An O atom (bonded to 1 In and 2 Ga; 3.05 Å from the defect) at an O vacancy holding two H (charge 0; as two H on metals; the missing O was bonded to 2 Ga; nearest metals Ga at 1.7 Å, Ga at 1.9 Å, Ga at 2.6 Å, In at 3.4 Å and In at 3.5 Å) in a-InGaO (In:Ga = 1:2) was studied in HSE06 on r2SCAN geometries (remark: such values missed their lab check; a learned potential made the glass; includes a lasting rearrangement of the glass), where its ¹⁷O NMR quadrupolar coupling parameter C_Q equals 5.22 MHz. An O atom (bonded to 4 In; 3.90 Å from the defect) at an O vacancy holding one H (charge -1; as H on metal; the missing O was bonded to 3 In; nearest metals In at 1.7 Å, In at 1.9 Å, In at 2.2 Å, In at 3.3 Å and In at 3.7 Å) in In2O3 with an amorphous structure was studied in DFT (r2SCAN) (remark: such values missed their lab check; a learned potential made the glass; the structure isn't a minimum in HSE06; it may ionize in a larger cell; metals trap two of the electrons, and in HSE06 such forms are almost never as stable as charge +1), where its ¹⁷O NMR quadrupolar coupling parameter C_Q equals 2.74 MHz and its electric-field-gradient (EFG) asymmetry η equals 0.28. Within HSE06 on r2SCAN geometries, an O atom (bonded to 1 In, 1 Ga and 2 Zn; 3.42 Å from the defect) at an O vacancy holding one H (charge +1; as H on metal; the missing O was bonded to 4 Zn; nearest metals Zn at 1.9 Å, Zn at 1.9 Å, Zn at 1.9 Å, Zn at 2.2 Å and Ga at 3.4 Å) in a-In–Ga–Zn–O with cation ratio In:Ga:Zn = 5:1:6 (remark: such values missed their lab check; a learned potential made the glass) is found to have a ¹⁷O NMR quadrupolar coupling parameter C_Q of -1.39 MHz. Within DFT (r2SCAN), an O atom (bonded to 2 Ga and 1 Zn; 3.45 Å from the defect) at an O vacancy (charge +2; the missing O was bonded to 1 In and 3 Zn; nearest metals Zn at 2.2 Å, Zn at 2.2 Å, Zn at 2.3 Å, In at 2.4 Å and Zn at 3.0 Å) in a-In–Ga–Zn–O with cation ratio In:Ga:Zn = 1:3:6 (remark: such values missed their lab check; a learned potential made the glass; includes a lasting rearrangement of the glass; the sign means little, as η is near 1) is found to have a ¹⁷O NMR quadrupolar coupling parameter C_Q of 5.34 MHz and an electric-field-gradient (EFG) asymmetry η of 0.97.